amorphous InGaZnO4 (cooled at 3 K/ps), O atom (bonded to 1 Ga and 2 Zn at 1.85 to 2.07 Å), defect-free, quenched sample 5 | LAK on r²SCAN geometries (remark: such values missed their lab check; a learned potential made the glass) | quadrupole coupling C_Q of ¹⁷O 4.48 MHz